B3LYP-D4/C-PCM with no outer waters gives the aqueous species MoOF(OH)$_{3}$(H$_{2}$O)⁻ (distorted O$_{h}$, 2S+1 = 2) a bond length from Mo to F of 1.983 Å, a bond length from Mo to oxo of 1.698 Å, a shortest bond length from Mo to hydroxide of 1.971 Å, a longest bond length from Mo to hydroxide of 1.985 Å and a bond length from Mo to water of 2.629 Å.